Simulation summary

Q: What does RPBE on r²SCAN geometries give for the Sb primary knock-on atom (PKA) in GaSb (F-43m) (PKA coordinated by 4 Ga, 144-atom supercell, 0 K, recoil about 3° off [110] and 33° from the direction to a bonded neighbor, impact parameter 0.2 Å with the Sb atom 4.3 Å ahead, single trajectory, PKA energy 15.7 eV) (remark: not checked against measurements)?
A: The excess potential energy ΔE_pot over the pristine lattice at the trajectory's highest-energy snapshot is 10.89 eV.